DFT results

According to r²SCAN+rVV10, CsCl-type NdHg(100) deposited on orthorhombic MoO3(100) (remark: this method failed a lab check: work of separation) has a work of separation of 4.62 J/m².